[DD-RSH-CAM] C (space group Fd-3m), interstitial B (remark: the guest may have taken a host atom's site): distance between B and its nearest neighbor C in the 0 charge state = 1.57 Å, distance between B and its nearest neighbor C in the -1 charge state = 1.55 Å, distance between B and its nearest neighbor C in the -2 charge state = 1.55 Å